DFT results

Compound & Space group & System & Theory & Remark & Result & experiment \\
\hline
AgCNS & C2/c, No. 15 & - & DFT (PBEsol) & - & lowest optical phonon at the zone centre (negative if imaginary) 29.20 cm⁻¹; mean electronic relative permittivity 5.065; long-wavelength refractive index (mean over directions) 2.251 & - \\
Mg6SeTe5 & R3 & +3% biaxial strain in the (10-10) plane, other dimensions held & DFT (r2SCAN) & - & lowest optical phonon at the zone centre (negative if imaginary) 46.89 cm⁻¹ & - \\
10H-ZnS & P6_3mc, No. 186 & -1.6% (0001) biaxial strain & DFT (PBEsol) & - & lowest optical phonon at the zone centre (negative if imaginary) 26.94 cm⁻¹; mean electronic relative permittivity 6.091; long-wavelength refractive index (mean over directions) 2.468; birefringence (extraordinary less ordinary index) 0.036 & unstrained ZnS (phase not stated): electronic permittivity 5.14 (298 K); unstrained ZnS (wurtzite, P63mc): size of the birefringence 0.004 (single crystal, at 1400 nm); unstrained ZnS (zincblende, F-43m): refractive index 2.37 (average index) \\
AgLiHgSiTe4 & I-4, No. 82 & - & Hartree-Fock+SOC & - & lowest optical phonon at the zone centre (negative if imaginary) 33.51 cm⁻¹ & - \\
Ga2BAs2Sb & Imm2, No. 44 & - & DFT (PBEsol) & - & lowest optical phonon at the zone centre (negative if imaginary) 75.82 cm⁻¹ & - \\
K2CaGeO4 & I-4, No. 82 & - & DFT (r2SCAN) & - & lowest optical phonon at the zone centre (negative if imaginary) 65.45 cm⁻¹; mean electronic relative permittivity 2.688; long-wavelength refractive index (mean over directions) 1.640; birefringence (extraordinary less ordinary index) -0.020 & - \\
SrCaSb4 & P-1 & -1% biaxial strain in the (001) plane & PET-OMat-S (machine-learned potential) & - & lowest optical phonon at the zone centre (negative if imaginary) 35.77 cm⁻¹ & - \\
Be3HgS4 & Cmmm, No. 65 & - & DFT (PBEsol) & - & lowest optical phonon at the zone centre (negative if imaginary) -306.3 cm⁻¹ & - \\
NbW4Mo & C2/m & +3% uniaxial strain along [010] & HISS & - & lowest optical phonon at the zone centre (negative if imaginary) 165.2 cm⁻¹ & - \\
Rb2PdO2 & Cmc21 & on the lattice of K2PdO2 & DFT (r2SCAN) & - & lowest optical phonon at the zone centre (negative if imaginary) 19.41 cm⁻¹ & - \\
Ti2Sn2Te3SSe4 & P1, No. 1 & applied [010]–[001] shear of +2.4% & SevenNet-l3i5 (machine-learned potential) & - & lowest optical phonon at the zone centre (negative if imaginary) 16.21 cm⁻¹ & - \\
Zn3Se2Te & Imm2 & +1.5% biaxial strain in the (001) plane & DFT (PBEsol) & - & lowest optical phonon at the zone centre (negative if imaginary) 59.14 cm⁻¹ & - \\
RaPbSeO6 & P312, No. 149 & - & PET-MAD-S 1.6 (machine-learned potential) & - & lowest optical phonon at the zone centre (negative if imaginary) 67.63 cm⁻¹ & - \\
BaCaZnAs2 & Cmc21 & - & DFT (r2SCAN) & - & lowest optical phonon at the zone centre (negative if imaginary) 63.94 cm⁻¹; mean lattice thermal conductivity at 300 K 2.127 W/(m K); mean lattice thermal conductivity at 300 K with a single isotope of each element 2.140 W/(m K) & - \\
hexagonal close-packed Pb & - & initial structure: C2/m & DFT (r2SCAN) & - & lowest optical phonon at the zone centre (negative if imaginary) 19.44 cm⁻¹ & - \\
SrGe2Te3 & P-3m1 & - & DFT (PBEsol) & - & lowest optical phonon at the zone centre (negative if imaginary) 21.34 cm⁻¹ & - \\
MgSc2GeO6 & P-3m1 & - & SevenNet-l3i5 (machine-learned potential) & - & lowest optical phonon at the zone centre (negative if imaginary) 51.39 cm⁻¹ & - \\
RuPSe & P2_1/c, No. 14 & - & DFT (r2SCAN) & - & lowest optical phonon at the zone centre (negative if imaginary) 137.6 cm⁻¹ & - \\
L12 Pt3Ag & Pm-3m & +1% uniaxial strain along [110] & PET-OMat-S (machine-learned potential) & - & lowest optical phonon at the zone centre (negative if imaginary) 107.3 cm⁻¹ & - \\
CsSrH2F & P4/mmm, No. 123 & - & PET-MAD-S 1.6 (machine-learned potential) & - & lowest optical phonon at the zone centre (negative if imaginary) 43.16 cm⁻¹ & - \\
MoNiAl2 & Fm-3m, No. 225 & +1% (001) biaxial strain & DFT (PBEsol) & - & lowest optical phonon at the zone centre (negative if imaginary) 177.2 cm⁻¹; resistivity from phonons at 300 K (in the basal plane) 30.29 μΩ cm; resistivity from phonons at 300 K (along c) 34.51 μΩ cm; electron-phonon coupling constant λ 0.866; electrons' mean free path at 300 K 2.504 nm & - \\
γ-H4NBr & P4/nmm & +1.5% uniaxial strain along [100] & HSE06+D3 & - & lowest optical phonon at the zone centre (negative if imaginary) 72.85 cm⁻¹ & - \\
BaTiP2O8 & P-3m1, No. 164 & - & SevenNet-0+D3(BJ) (machine-learned potential) & - & lowest optical phonon at the zone centre (negative if imaginary) -95.16 cm⁻¹ & - \\
Sc3GaAlN5 & I4mm, No. 107 & - & DFT (PBEsol) & - & lowest optical phonon at the zone centre (negative if imaginary) 92.21 cm⁻¹ & - \\
RbSrBi & P4/nmm, No. 129 & - & WC & - & lowest optical phonon at the zone centre (negative if imaginary) 28.61 cm⁻¹ & - \\
SrMgSe4 & I222 & - & MACE-MPA-0 (machine-learned potential) & - & lowest optical phonon at the zone centre (negative if imaginary) 58.52 cm⁻¹ & - \\
IBr & P2_1/c, No. 14 & at 2 GPa & HSE06+D3(BJ) & doubtful: it relaxed to a cell whose proportions differ from the given one's by over 8% & lowest optical phonon at the zone centre (negative if imaginary) 24.20 cm⁻¹ & - \\
Ca2CoPt3 & R-3m, No. 166 & - & HISS & not the ground state & lowest optical phonon at the zone centre (negative if imaginary) 64.47 cm⁻¹ & - \\
La4PAsSb2 & P2/m, No. 10 & under uniaxial strain of +0.5% in the [001] direction & DFT (r2SCAN) & - & lowest optical phonon at the zone centre (negative if imaginary) 69.82 cm⁻¹ & - \\
LiCuGa2Se2S2 & C2 & - & PET-OMat-S+D3(BJ) (machine-learned potential) & - & lowest optical phonon at the zone centre (negative if imaginary) 68.32 cm⁻¹ & - \\
ilmenite NiTiO3 & - & under uniaxial strain of -0.5% in the [0001] direction & DFT (PBEsol) & not the ground state & lowest optical phonon at the zone centre (negative if imaginary) 195.7 cm⁻¹ & - \\
MnAl & Pm-3m, No. 221 & +0.8% (110) biaxial strain & DFT (r2SCAN) & - & lowest optical phonon at the zone centre (negative if imaginary) 294.8 cm⁻¹ & - \\